Crystal; Space group; Functional; Volume [Å3/atom]
Fe4CoRh3; Im-3m; r2SCAN; 13.0
Na6Mn5Te8; C2; r2SCAN; 30.6